{"compound": "single Sb adatom at a square-microfacet (A-type) step on the Zn(0001) surface", "method": "transition-state theory on r²SCAN+rVV10", "remark": "this method missed its lab check on barriers", "terrace site-to-site jump frequency per path at 25 °C [s⁻¹]": 1.2e+10, "terrace site-to-site jump frequency per path at 100 °C [s⁻¹]": 3.4e+10}
{"compound": "adsorbed Ni monomer at a type-B step (triangular microfacet) on Mg(0001)", "method": "transition-state theory on r²SCAN+rVV10", "remark": "this method missed its lab check on barriers; the adatom is metastable, as it's lower once it enters or rearranges the surface", "terrace site-to-site jump frequency per path at 25 °C [s⁻¹]": 4.7e+10, "terrace site-to-site jump frequency per path at 100 °C [s⁻¹]": 1.1e+11}
{"compound": "a single Mo adatom at an A step (with a square microfacet) of Pd(111)", "method": "transition-state theory on r²SCAN+rVV10 with PBEsol's prefactor", "remark": "this method missed its lab check on barriers; the adatom is metastable, as it's lower once it enters or rearranges the surface; functionals disagree on its spin; the slab's magnetism may be an artefact; the prefactor is assumed, and may be tenfold off; only a scale, as the barrier is under 3 kT", "terrace site-to-site jump frequency per path at 25 °C [s⁻¹]": 4.6e+11, "terrace site-to-site jump frequency per path at 100 °C [s⁻¹]": 7.3e+11, "terrace site-to-site jump frequency per path at 250 °C [s⁻¹]": 1.2e+12, "terrace site-to-site jump frequency per path at 400 °C [s⁻¹]": 1.6e+12}
{"compound": "single Bi adatom at a square-microfacet (A-type) step on the Ni(111) surface", "method": "transition-state theory on r²SCAN+rVV10 with RPBE's prefactor", "remark": "this method missed its lab check on barriers", "terrace site-to-site jump frequency per path at 25 °C [s⁻¹]": 8.5e+09, "terrace site-to-site jump frequency per path at 100 °C [s⁻¹]": 2.2e+10}
{"compound": "single Mn adatom at a close-packed step of Rh(100)", "method": "transition-state theory on RPBE with PBEsol's prefactor", "remark": "the same calculation in r2SCAN+rVV10 missed its lab check on barriers", "terrace site-to-site jump frequency per path at 25 °C [s⁻¹]": 210, "terrace site-to-site jump frequency per path at 100 °C [s⁻¹]": 24000, "terrace site-to-site jump frequency per path at 250 °C [s⁻¹]": 5.3e+06, "terrace site-to-site jump frequency per path at 400 °C [s⁻¹]": 1e+08}